Simulation summary

At the PBEsol+D3(BJ) level, Hg substituting for In (next to 1 In and 3 Se) in In2GaSe3 in C2/m (1 in 12) (remark: doubtful: it includes the strain energy of another functional's geometry) shows a substitution energy E<sub>sub</sub> of 1.2 eV.